According to DFT-LDA, Te incorporated on the Se sublattice (Te_Se) in Ni3InSnSe2 in R-3m (1 in 8) (remark: doubtful: it includes the strain energy of another functional's geometry) has an energy of substitution of 0.8 eV.
At the r2SCAN+D4 level, Ga incorporated on the B sublattice (Ga_B) in In3BN4 in P63mc (25% Ga) shows a calculated widest band gap in the vicinity of the Fermi level of 0.376 eV and a calculated occupied-unoccupied gap of 0.376 eV.
According to LAK, La2RuRhGe4 in Pm has a calculated bandgap energy of 0.0 eV.
According to r2SCAN+rVV10, Si incorporated on the O sublattice (Si_O) (1-fold site) in tetragonal PTO in P4mm (1 in 18) has a M_tot per cell of 2 Bohr magnetons and a largest single-site spin moment (m_max) of 0.521 Bohr magnetons.